Compound  Space group  Case  Method  Calculated band-gap energy [eV]
ordered Zr₀.₅Hf₀.₅N  P-6m2  on the lattice of ZrTiN2  PBE+SOC  0.00